1. Co5Ag2Cu [P3m1], -0.75% equibiaxial strain in (0001): MACE-MPA-0 (machine-learned potential) strain energy E_s 1.588 meV atom⁻¹, avg. in-plane stress (+ = tension) -2.657 GPa
2. TaNbS2F4 [P4/mmm], -2% uniaxial strain along [100]: CHGNet 0.3.0 (machine-learned potential) (remark: doubtful: the cell isn't fully relaxed) strain energy E_s 6.611 meV atom⁻¹, uniaxial tensile stress (negative in compression) -5.026 GPa
3. RhCo [R-3m], +3% equibiaxial strain in (0001): PBE (remark: doubtful) strain energy E_s 29.41 meV atom⁻¹
4. CsKHfF6 [P3m1], -2.4% equibiaxial strain in (0001): PBE strain energy E_s 3.104 meV atom⁻¹, avg. in-plane stress (+ = tension) -1.171 GPa
5. CoSbS [P213], uniaxial strain ∥ [001]: -1.5%: PBE strain energy E_s 2.936 meV atom⁻¹, uniaxial tensile stress (negative in compression) -3.706 GPa
6. YScSi2O7 [C2], uniaxial strain ∥ [100]: +1%: PBEsol strain energy E_s 0.788 meV atom⁻¹, uniaxial tensile stress (negative in compression) 2.218 GPa
7. ordered In0.75Ga0.25Sb0.25As0.75 [R3m], ε_biax = +1% in the (0001) plane, all other strains zero: MACE-MPA-0 (machine-learned potential) strain energy E_s 2.170 meV atom⁻¹, avg. in-plane stress (+ = tension) 1.143 GPa
8. GeSn2N4 [P21/m], uniaxial strain ∥ [001]: -1%: PBEsol strain energy E_s 0.609 meV atom⁻¹, uniaxial tensile stress (negative in compression) -1.090 GPa
9. ordered ZnSn0.5Ge0.5O3 [R3], +0.75% equibiaxial strain in (0001): PBE strain energy E_s 1.367 meV atom⁻¹, avg. in-plane stress (+ = tension) 2.740 GPa
10. YInGa4N6 [Cm], +2.4% equibiaxial strain in (010): PET-MAD-S 1.6+D3(BJ) (machine-learned potential) strain energy E_s 13.09 meV atom⁻¹, avg. in-plane stress (+ = tension) 6.783 GPa
11. SrPbTi2O6 [I4mm], +1.5% uniaxial strain along [100], other dimensions held: PBE strain energy E_s 2.172 meV atom⁻¹, uniaxial tensile stress (negative in compression) 3.658 GPa
12. TlAlF4 [P4/mmm], uniaxial strain ∥ [001]: -1.5%: LDA strain energy E_s 0.976 meV atom⁻¹, uniaxial tensile stress (negative in compression) -1.506 GPa